Simulation summary

calcium hydride CaH<sub>2</sub> [Fm-3m] by SCAN+rVV10 → energy relative to the Pnma structure 31.93 meV/atom